- Ti2N (P42/mnm, tetragonal), scandium diffusion by exchange with a vacancy, replacing titanium, with a titanium-site vacancy as its partner: optB86b-vdW on r²SCAN geometries (remark: not checked against measurements; activation energies built on it missed their lab check) migration energy for three-dimensional diffusion 2.27 eV, maximum saddle-point energy of the dopant-moving jumps, with the lowest dopant–vacancy pair as zero 1.57 eV